DFT results

- GaAlNP [Pmm2, No. 25], -2% (001) biaxial strain: DFT-PBEsol (remark: doubtful) DOS within ~0.2 eV of EF 0.081 states/eV per atom
- ordered PbTi0.5Hf0.5O3 [Pmm2, No. 25]: PET-OMat-S (machine-learned potential) cell volume per atom 13.9 Å^3/atom
- Cs2RbInF6 [Fm-3m], -3% uniaxial strain along [111]: DFT-PBEsol electron effective mass 0.50 mₑ
- CdMnSeTe [I-4m2, No. 119]: MACE-MPA-0 (machine-learned potential) (remark: not the ground state) C44 16.74 GPa, VRH Poisson's ratio 0.354, longitudinal sound velocity vl (polycrystalline) 3.342 km/s, transverse sound velocity vt of the polycrystalline aggregate 1.587 km/s, θD from elastic constants 168.7 K
- Fe3PtNi4 [P4/mmm, No. 123], under uniaxial strain of +1% in the [001] direction: EAM (force field) cell volume per atom 11.3 Å^3/atom
- HfSSe [R3m, No. 160], uniaxial strain ∥ [1-100]: +2.4%, transverse dimensions constant: PET-OMat-S+D3(BJ) (machine-learned potential) strain-induced change in total energy 4.797 meV per atom, stress along the uniaxial loading direction (positive for tension) 2.829 GPa
- WAsBi [Pmn2_1, No. 31]: DFT-PBE DOS within ~0.2 eV of EF 0.547 states/eV per atom
- B2 AuZn [Pm-3m]: DFT-PBE DOS within ~0.2 eV of EF 0.238 states/eV per atom, mean Fermi speed 14.85 10⁵ m/s
- CaF2-type PtGa2: DFT-PBEsol minimum optical phonon frequency ω_min at the Γ point (imaginary modes negative) 168.0 cm^-1
- FeNi5 [P-3m1, No. 164], at 4 gigapascals: PET-OMat-S (machine-learned potential) cell volume per atom 10.4 Å^3/atom
- MnLa2Se2Te2, sheet: DFT-r2SCAN directional harmonic mean hole mass ⟨1/mh*⟩⁻¹ 0.567 mₑ, largest atomic spin magnetic moment 4.450 μ_B
- PdPtGeSi [Pmn2_1, No. 31]: PET-OMat-S (machine-learned potential) minimum optical phonon frequency ω_min at the Γ point (imaginary modes negative) 55.08 cm^-1